Simulation summary

## gas-phase reaction SiHCl3 → SiCl2 + HCl
optB88-vdW//PBE0-D3(BJ) results
remark: not checked against measurements
molar enthalpy of reaction at 298 K: 210.1 kJ/mol

## α-quartz SiO2 (space group P3221), N on O's site next to interstitial H, charge -1, spin 1/2, about C1 symmetry, nucleus: O with 2 Si at 1.60 to 1.68 Å, 2.73 Å from the atom with the most spin
PBEsol on HSE06 geometries results
remark: this charge is never the stable one
¹⁷O Fermi contact term: -117 MHz
axial component of the ¹⁷O hyperfine tensor, (A∥ − A_iso)/2: -10.7 MHz
¹⁷O quadrupole coupling constant: -4.70 MHz
Voronoi spin population of the atom: 0.087 electrons

## hydroxylated α-Al₂O₃(0001) (15.3 bridging OH per nm²) with adsorbed F₂, coverage 0.73 per nm², reacted: split into F (on O) and HF (with H from the surface, unbound), 1 F-F bond opened
HSE06-D3//r2SCAN+rVV10 results
remark: not checked against measurements
reactive adsorption energy from the gas (negative if exothermic): -2.21 eV

## F at the Σ9 (221)[1-10] symmetric tilt boundary in face-centred cubic Rh, GB solute coverage = 1.15 atoms nm⁻²
PBEsol results
remark: the same calculation in r2SCAN missed its lab check
solute segregation energy from its most stable site in bulk Rh to the most favourable segregation site (negative for exothermic segregation): -1.27 eV

## gaseous SiCl(OMe)3⁻, doublet, anion of: chlorotrimethoxysilane
ωB97X-D3(BJ) results
remark: the ion is at best metastable
ZPE: 3.498 eV

## amorphous phase of SrTiO₃, reaction Ti-O + H2O → Ti-OH + H-O of one molecule with one Ti-O bond, at one 1.8 Å bond picked for a low transition state, with the attacked Ti bonded to 5 O, and the leaving O to 1 Ti and 3 Sr at angles of 100°, 100° and 106° to the bond, at the transition state
r2SCAN+rVV10 results
remark: a learned potential made the glass; other bonds change too; the attacked bond doesn't fully break; a higher saddle may lie on the way
QTAIM charge of the attacked Ti center: 2.29 e
Bader effective charge of the departing O atom: -1.34 e
AIM charge on the oxygen atom from the reactant molecule: -1.36 e
atoms-in-molecules (AIM) net charge of the transferred hydrogen: 0.60 e

## the reaction AlH3Cl* + Rh(CO)2* → RhH(CO)2* + AlH2Cl* on Al/Rh-terminated RhAl(110)
RPBE//rev-vdW-DF2 results
remark: the saddle has no imaginary mode on a rigid slab
ETS − EIS, with the reactants adsorbed separately as the initial state: 0.90 eV

## bixbyite In₂O₃, chromium replacing indium, charge +1, spin 1, on the In site with 6 O at a mean 2.19 Å, about C2 symmetry, nucleus: In with 6 O at 2.12 to 2.32 Å, 3.37 Å from the atom with the most spin, mean of 2 alike
HSE06 results
NQCC of ¹¹⁵In: -100 MHz
electric field gradient asymmetry parameter: 0.47
Voronoi spin population of the atom: 0.003 electrons
PAW-sphere s spin population of the atom: 0.002 electrons
site-projected net spin of p character (PAW sphere): 0.002 electrons

## O vacancy near the interface of amorphous Al₂O₃ on bixbyite In₂O₃(001), 7.3 Å into the bixbyite In2O3 from interface 1, total charge +1, reaction: H in the O vacancy → the vacancy + H on a nearby anion
r2SCAN + harmonic transition-state theory results
remark: one path at one site in one model; only H's modes are counted; no tunnelling; not checked against measurements
H/D KIE for the forward step at 125 °C: 1.6
H/D KIE for the forward step at 400 °C: 1.5
kinetic isotope effect on the reverse rate constant, kH/kD, at 125 °C: 5.2
kinetic isotope effect on the reverse rate constant, kH/kD, at 400 °C: 2.7

## Mo₃Si (space group No. 223), V_Mo–V_Si complex
PBEsol results
remark: the same calculation in r2SCAN missed its lab check on diffusion in compounds
Em: 1.80 eV
sum of defect formation energy and migration barrier, stoichiometric crystal at 300 °C: 7.08 eV
migration energy referenced to the lowest-energy metastable state on the migration path: 1.69 eV

## a-InGaZnO (In:Ga:Zn = 4:2:3), O atom (bonded to 1 In and 2 Ga; 2.68 Å from the defect) at interstitial H (charge -1; as a hydroxyl; nearest metals Zn at 2.3 Å, Ga at 2.3 Å, Zn at 2.6 Å, Zn at 2.7 Å and In at 2.7 Å)
r2SCAN results
remark: such values missed their lab check; a learned potential made the glass; metals trap two of the electrons, and in HSE06 such forms are almost never as stable as charge +1
C_Q (e²qQ/h) of ¹⁷O: 4.91 MHz
quadrupolar asymmetry parameter ηQ: 0.14

## an adlayer of AlF on Al-terminated γ-TiAl(110), 1.37 nm² cell
optB88-vdW//rev-vdW-DF2 results
remark: not checked against measurements; lies above a mixture of thinner and denser layers in rev-vdW-DF2
mean adsorption energy (per adsorbate, negative for favorable adsorption) at a surface density of 6.6 nm⁻²: -1.95 eV

## the gas-phase dissociation GeF4(NH3) → GeF4 + NH3
PBE0-D3(BJ)//ωB97X-D3(BJ) results
remark: not checked against measurements
bond dissociation energy at 0 K: 0.73 eV

## gas-phase dissociative electron attachment e⁻ + Al(tBu)3 → Al(tBu)2 + tBu⁻
PBE0-D3(BJ)//ωB97X-D3(BJ) results
remark: not checked against measurements
thermochemical threshold at 0 K: 2.84 eV

## HfO₂ (space group No. 29), interstitial hydrogen, overall spin moment 1 μB when the defect charge is 0, 0 μB when it is -1, metastable arrangement when it is 0
HSE06 results
remark: one charge is never the lowest (negative U); such values missed their lab check
structural relaxation energy of the q = 0 state from the atomic positions of the q = -1 state: 1.83 eV
Huang–Rhys factor in charge state 0, starting from the geometry of charge state -1: 68
effective phonon energy ħΩ in charge state 0, along the 0/-1 configuration coordinate: 24 meV
structural relaxation energy of the q = -1 state from the atomic positions of the q = 0 state: 2.49 eV
Huang–Rhys factor in charge state -1, starting from the geometry of charge state 0: 75
effective phonon energy ħΩ in charge state -1, along the 0/-1 configuration coordinate: 31 meV

## pristine (100) face of TiN, ordered monolayer of the carboxylic acid C7H6O2 (R-COOH → RCOO* + ½ H2, R = phenyl)
BEEF-vdW on rev-vdW-DF2 geometries results
remark: this kind of calculation missed its lab check
energetically most favorable coverage on a per-molecule basis (out of 3.2, 3.74 and 4.48): 3.74 molecules/nm²

## CoSi (space group No. 198), unsupported (100) film with a thickness of 1.1 nm, made, thickness 20 atomic layers, each face terminated by Co and Si and cut 0.87 Å above the subsurface Co/Si layer, ordered O adatoms on the top face only, areal density 5.2 nm⁻²
r2SCAN results
remark: magnetic here, unlike the bulk, perhaps spuriously
DOS(EF) normalised by the number of atoms in the conductor: 0.286 states/(eV atom)

## Pca2₁ ZrO₂ with 6.25% Ga on cation sites and 3.12% F on anion sites, zero stress, single Zr₃₀Ga₂O₆₂F₂ SQS, single domain, axis 1 ∥ long axis, axis 3 ∥ P (fluorite reference)
r2SCAN+rVV10 results
remark: not checked against measurements
C11: 328 GPa
C22: 371 GPa
C33: 380 GPa
C23: 126 GPa
C13: 99 GPa
C12: 121 GPa

## wurtzite GaN with Er on 41.7% of the cation sites, stress-free, one quasi-random Ga28Er20N48 cell
r2SCAN results
remark: not checked against measurements
a lattice parameter: 3.445 Å
lattice constant c: 5.337 Å

## dissociation of adsorbed CH₂CHCH₂ into adsorbed CH₂CCH₂ and H on Mo(111)
rev-vdW-DF2 results
remark: this method missed its lab check
barrier height from the adsorbed reactant to the transition state: 0.75 eV

## Cl substituting for Co at the coincidence interface of Si-terminated CoSi2(111) with β-Si3N4(0001), most stable site, one solute atom per 0.49 nm², matched at 4:1 surface cells, rotated by 0°, Si3N4 strained by -1.2% and -1.2%
r2SCAN results
remark: an idealized interface, with no sites tried inside the Si3N4
d_min(Cl-Si) at the Cl solute: 2.27 Å
d_min(Cl-N) at the Cl solute: 2.75 Å
Bader charge of solute Cl: -0.83 e
Voronoi volume of the Cl solute: 16.3 Å³

## Cu2O(100) with 5.6 bridging OH per nm² (a model of copper's native oxide), reaction O-H* + MoOF4 → O-MoOF3* + HF, 1.43 nm² cell
rev-vdW-DF2//r2SCAN+rVV10 results
remark: r2SCAN+rVV10 missed its lab check on barriers; a lower path may exist
ETS relative to the separated reactants: -0.54 eV

## t-Hf₀.₅Zr₀.₅O₂ (space group P42/nmc) co-doped with 3.12% La and 3.12% Y on cation sites plus 1.56% compensating V_O per O site, zero external stress, random alloy modelled by one Hf₁₅Zr₁₅LaYO₆₃ SQS
HSE06 on r2SCAN+rVV10 geometries results
remark: the same calculation in r2SCAN+rVV10 missed its lab check; the tetragonal cell is distorted, and is tetragonal only on average
energy relative to the polar o-phase (Pca2_1): 18.1 meV per formula unit

## 4H-SiC (space group P63mc), C on Si's site next to interstitial H, in its lowest form at each charge
r2SCAN results
remark: not checked against measurements
lowest eigenvalue of the elastic dipole tensor in charge state 0 (positive for lattice expansion): -12.7 eV
P2 (q = 0), elastic dipole tensor eigenvalue with P1 ≤ P2 ≤ P3 (positive for expansion): -10.5 eV
maximum eigenvalue of the elastic dipole tensor Pij for q = 0 (positive = expansive): 11.9 eV

## hexagonal wurtzite Al₀.₆₇Sc₀.₃₃N with a cation-site Ca fraction of 8.33% and an anion-site O fraction of 8.33%, zero external stress, random alloy modelled by one Al₂₈Sc₁₆Ca₄N₄₄O₄ SQS
r2SCAN+rVV10 results
remark: not checked against measurements
a lattice parameter: 3.314 Å
lattice constant c: 5.026 Å

## dissociative electron attachment to gas-phase S(O)H yielding SO⁻ + H
CCSD(T)//ωB97X-D3(BJ) results
remark: not checked against measurements
thermochemical threshold at 0 K: 1.37 eV

## ScSi (space group Cmcm), C on Si's site
PBEsol results
remark: not checked against measurements
formation energy relative to the most stable C site in the extreme Sc-rich limit, where a native defect has zero formation energy: 0.00 eV
formation energy relative to the most stable C site in the extreme Si-rich limit, where a native defect has zero formation energy: 2.02 eV
ΔEf relative to the most stable C site (midpoint chemical potentials): 0.32 eV

## Ru (space group No. 194), unsupported (10-10) film with a thickness of 0.23 nm, made, 2 atomic planes, top and bottom Ru-terminated and truncated 0.78 Å above the next plane, [1-210] transport at 300 K
r2SCAN results
remark: not checked against measurements; the relaxation wasn't fully converged; magnetic here, unlike the bulk, perhaps spuriously
ballistic electrical conductance per unit transverse length: 6.09 G₀/nm
ballistic conductance per unit cross-sectional area: 2.01 ×10¹⁵ S/m²
area-normalized ballistic conductance relative to bulk: 1.38
relative conductivity σ/σ_bulk (constant-τ approximation, same τ for both): 1.36
relative contribution of the majority spin channel to the total ballistic conductance: 40 %

## hexagonal 2H-WS₂ (P63/mmc) with S sites 1% occupied by P (3.7×10²⁰ dopants/cm³), layered bulk crystal, periodic neutral dopants, pristine r2SCAN+rVV10 cell, no SOC
TASK on r2SCAN+rVV10 geometries results
remark: the same calculation in HSE06 missed its lab check
conductivity effective mass along c for the undoped host with rigid bands at the same hole concentration: 0.768 mₑ
m_opt,⊥c of the pristine host under rigid-band hole doping to the same carrier concentration: 0.651 mₑ

## amorphous ternary oxide containing gallium and zinc in a mole ratio of 1 to 1, O atom (bonded to 1 Ga and 2 Zn; 2.97 Å from the defect) (the lower in coupling of 2 such) at an O vacancy holding one H (charge +1; as H on metal; the missing O was bonded to 2 Ga and 2 Zn; nearest metals Zn at 1.8 Å, Zn at 2.0 Å, Ga at 2.5 Å, Zn at 3.0 Å and Ga at 3.0 Å)
r2SCAN results
remark: such values missed their lab check; a learned potential made the glass
C_Q (e²qQ/h) of ¹⁷O: 4.91 MHz
quadrupolar asymmetry parameter ηQ: 0.74

## dissociation of SF₂Br into SF₂ and Br in the gas phase
CCSD(T)//ωB97X-D3(BJ) results
remark: not checked against measurements
bond dissociation energy at 0 K: 0.41 eV

## the gas-phase dissociation EtCHO → CH3CH2CO + H, parent molecule: propanal
B2GP-PLYP-D3(BJ)//ωB97X-D3(BJ) results
remark: not checked against measurements
bond dissociation energy at 0 K: 3.68 eV